GGA-PBEsol predicts that Ba$_2$SrWO$_6$ (space group R$\bar{3}$, rhombohedral) (under uniaxial strain of +0.5% in the [0001] direction) has an average volume per atom of 15.6 Å³ per atom.

PBE+D3(BJ) predicts that zinc tin nitride (ZnSnN$_2$) (space group R3m, rhombohedral) has an average volume per atom of 13.7 Å³ per atom.